Crystal	Case	Functional	Remark	Result
reaction Ru(CH2CHCHCH2)(PhEt)* + O* → Ru(cyclo[C(CH2CH2)CHCHCHCHCH])(CH2CHCHCH2)* + OH* on Ru(10-15) precovered with 5.9 O per nm²	1.69 nm² cell, PhEt: ethylbenzene	optB88-vdW//rev-vdW-DF2	the same calculation in rev-vdW-DF2 missed its lab check on clean surfaces' barriers; the layer rearranges into a higher form than its reference, and a lower one may exist; the search may have missed a lower arrangement of the layer; the clean surface's cell may differ in width; the clean surface's value is doubtful; further bonds break past the saddle	change in transition-state energy from the clean surface, with both energies relative to the gas 1.93 eV
pristine MgO(100)	C atom (in a molecule with no bond to the surface; bonded to 3 C and Ru; one of 2 alike) of intact adsorbed Ru(EtCp)2, surface concentration Γ = 0.71 nm⁻²	r2SCAN on r2SCAN+rVV10 geometries	-	Bader effective charge of carbon in the ground state -0.17 e; q_Bader(C) with the core hole (hole charge included) -1.21 e; adsorbate Bader electron gain in the core-hole state (overstates charge transfer) 0.07
clean Cu(110) surface	O atom (in ClMoO2; bonded to Mo, and to Cu of the surface) of the adsorbed product of the step MoO2Cl2 → MoO2Cl* + Cl*, surface concentration Γ = 0.93 nm⁻²	r2SCAN+rVV10	not fully relaxed in its magnetic state; the product may have lower forms	O–Mo bond length 1.74 angstrom; O–Cu(surf) bond length 2.02 angstrom; height above the topmost non-hydrogen atom of the adsorbate-free surface 1.9 angstrom
substitutional Ta at the Si site 0.4 Å below the Sc-terminated ScSi(010) surface	axes c < a < b	rev-vdW-DF2	this method missed its lab check on pure metals	reaction energy ΔE for host + Ta(s) → Ta-substituted host + Si(s) 3.62 eV